Calculated properties

## TiV₂CN₂ (I4mm, no. 107)
hybrid DFT (HSE06) results
calculated energy band gap: 0.00 eV

## BaNi₂P₄ (I4/mmm, no. 139)
DFT-PBEsol results
DOS within ~0.2 eV of EF: 0.393 states/eV per atom

## TiAuCuZn (F4̄3m, no. 216)
hybrid DFT (HSE06) results
ΔEf: -0.27 eV/atom

## NaAuSe (F4̄3m, no. 216)
DFT-PBEsol results
wavenumber of the lowest-lying optical phonon at the Brillouin zone centre (negative if imaginary): -44.88 cm-1

## ordered Hf₀.₇₅Zr₀.₂₅Se₂ (P2/m, no. 10)
DFT (r2SCAN) results
mean bond length between the Se site and its 3 nearest neighbours: 2.666 Å

## BaB₂ZrS₃O₃ (P1, no. 1)
DFT-PBEsol results
K0: 57 GPa

## ordered In₀.₇₅Al₀.₂₅As₀.₅Sb₀.₅ (P3m1, no. 156)
PET-OMat-S (machine-learned potential) results
C44: 17.89 GPa
Poisson's ratio from the Hill-averaged bulk and shear moduli: 0.302
empirically predicted hardness HV: 2.951 GPa
polycrystalline longitudinal sound velocity: 3.690 km/s
polycrystalline transverse sound velocity: 1.965 km/s
ΘD (elastic): 207.3 K

## LaCuO₃ (R3̄c, no. 167), biaxial ε∥ = -1.5%, (101̄0) plane
hybrid DFT (HSE06) results
remark: doubtful
calculated minimum vertical band gap: 0.488 eV

## HfWN₂ (P6̄m2, no. 187)
DFT (r2SCAN) results
volume per atom: 12.5 Å^3/atom

## HfPtSi (F4̄3m, no. 216), at 5 GPa
RS-DDH results
calculated energy band gap: 1.63 eV

## rock-salt scandium nitride, +3% uniaxial deformation along [111]
HSEsol results
calculated energy band gap: 0.71 eV
experiment: unstrained ScN (Fm-3m): band gap 0.9 eV

## BiGaF₆ (R3̄, no. 148), biaxial ε∥ = -1%, (112̄0) plane
hybrid DFT (HSE06) results
unit-cell edge length c: 14.24 Å
mass density: 5.055 g/cc
mean nearest-neighbour (NN) spacing: 1.940 Å
shortest bond length from Bi to its first coordination sphere: 2.262 Å
longest Bi bond length in the first coordination shell: 2.267 Å
perpendicular strain ε⊥ along the (112̄0) normal: -0.175 %